Simulation summary

Within r2SCAN, Rh5SnP (P4/mmm, tetragonal) is found to have an average Bader volume of Rh of 15.4 Å3, an average Bader volume of Sn of 14.2 Å3 and an average Bader volume of P of 11.5 Å3.

ScAlSe3 (Pnma, orthorhombic) was studied in r2SCAN+rVV10, where its hole effective mass along [010] equals 0.27 mₑ, its a-axis hole mass mh,a equals 8.7 mₑ and its mh* along c equals 28 mₑ.

LaScFe2Ge2C (Cm, monoclinic) was studied in r2SCAN, where its Sc NQCC (absolute value) equals 10.3 MHz, its highest nuclear quadrupole resonance frequency of scandium equals 2.18 MHz, its principal EFG component Vzz at the C site equals -2.39 ×10²¹ V/m² and its EFG asymmetry parameter η at the C site equals 0.32.

Within r2SCAN+rVV10, ZrH2Cl6 (C2/c) is found to have an electron band mass of 6.20 mₑ.

Within r2SCAN, Pt6B (C2/c, monoclinic) is found to have an average volume per atom of 14 Å^3/atom.

Y3Ir2PtSn3 (P-62m, hexagonal) was studied in r2SCAN, where its average net Bader charge per Y atom equals 1.72 e, its average net Bader charge per Ir atom equals -1.88 e, its average net Bader charge per Pt atom equals -1.58 e and its average net Bader charge per Sn atom equals 0.06 e.

Within HSE06, Rb2LiGaAs2 (Ibam, orthorhombic) is found to have a computed smallest direct band-gap energy Eg,dir of 1.84 eV and a bandgap calculated with spin–orbit coupling (SOC) of 1.74 eV.

Within r2SCAN, Ti2Fe3Sb2 (R3m, rhombohedral) is found to have a bare plasma frequency ωpl of 0.79 eV, an RMS Fermi velocity of 1.41 ×10⁵ m/s, an electrical resistivity times electron MFP of 119 ×10⁻¹⁶ Ω m², a minimum plasma frequency of 0.74 eV, a plasma frequency along the direction where it is highest of 0.87 eV and a resistivity–mean free path product along the best axis of 95.3 ×10⁻¹⁶ Ω m².

RaAcAgTe3 (Cmcm) was studied in r2SCAN+rVV10, where its average Bader volume of Ag equals 23.9 Å3, its average Bader volume of Ra equals 33.4 Å3, its average Bader volume of Ac equals 26.6 Å3 and its average Bader volume of Te equals 45.6 Å3.

Within r2SCAN, Ba2Rh3PdSn4 (P-4m2, tetragonal) is found to have an average Bader volume of Ba of 25.4 Å3, an average Bader volume of Rh of 24.1 Å3, an average Bader volume of Pd of 22.2 Å3 and an average Bader volume of Sn of 22.9 Å3.

Mn3Sb2O4I4 (Cmce) was studied in r2SCAN+U+rVV10, where its dNN(Sb–O) equals 1.95 Å, its dNN(Mn–O) equals 2.00 Å and its dNN(Mn–I) equals 2.90 Å.

Within r2SCAN, Ca2AgZn3Sn4 (P-4m2, tetragonal) is found to have an electronic DOS at the Fermi energy of 0.25 per eV per atom.

Within r2SCAN+rVV10, Tl2RaO2 (R-3m, rhombohedral) is found to have a conduction-band density-of-states effective mass of 0.23 mₑ, an electron effective density of states (Nc) at 300 K of 2.8e+18 cm⁻³, a gap to the next-higher conduction band of 2.94 eV, a hole effective mass of 0.67 mₑ, a m*_DOS,h of 2.8 mₑ and an effective valence band density of states (300 K) of 1.2e+20 cm⁻³.

NiSb2F8·6H2O (P21/c) was studied in HSE06, where its largest unsigned sphere-projected magnetic moment among nickel sites equals 1.75 μB.

Within r2SCAN, Sc5Ni6Al (Immm, orthorhombic) is found to have an average net Bader charge per Sc atom of 1.49 e, an average net Bader charge per Ni atom of -1.43 e and an average net Bader charge per Al atom of 1.15 e.

SrYCuSe3 (P21/m) was studied in r2SCAN+rVV10, where its ΔE(VB1–VB2) equals 0.20 eV.

Within r2SCAN+rVV10, C11H9CdN7O4 (P-1) is found to have a distance to the convex hull of 406 meV per atom, a cohesive energy of the solid of 4.82 eV per atom and a ρ of 2.11 g/cm3.

Within r2SCAN+rVV10, K2PbNpSe4 (P2/m, monoclinic) is found to have a distance to the convex hull of 0.0 meV per atom, a cohesive energy of the solid of 3.99 eV per atom, a ρ of 5.74 g/cm3 and a formation energy per atom including spin-orbit coupling of -1.368 eV per atom.

BaIn2Ga2 (I4/mmm, tetragonal) was studied in r2SCAN, where its Ba-5d N(EF) per eV per Ba atom equals 0.14, its In-5s N(EF) per eV per In atom equals 0.063, its In-5p N(EF) per eV per In atom equals 0.12, its Ga-4s N(EF) per eV per Ga atom equals 0.013 and its Ga-4p N(EF) per eV per Ga atom equals 0.18.

Ca2Ag3GaAl4 (P-4m2, tetragonal) was studied in r2SCAN, where its Ga NQCC (absolute value) equals 14.7 MHz and its highest nuclear quadrupole resonance frequency of gallium equals 7.34 MHz.

La3BiO3 (C2/m) was studied in r2SCAN, where its me* (2° from c*) equals 0.79 mₑ, its me* (2° from [100]) equals 1.5 mₑ and its electron mass parallel to the b-axis equals 3.0 mₑ.

CaSi(BO3)2 (R-3, rhombohedral) was studied in r2SCAN, where its dNN(B–O) equals 1.37 Å, its dNN(Si–O) equals 1.79 Å and its dNN(Ca–O) equals 2.38 Å.

Within r2SCAN, Mg3Au2Zn (P4/mmm, tetragonal) is found to have a bulk modulus of 78 GPa.

AuAl5Te8 (P-42m) was studied in r2SCAN+rVV10, where its computed energy gap equals 1.2 eV.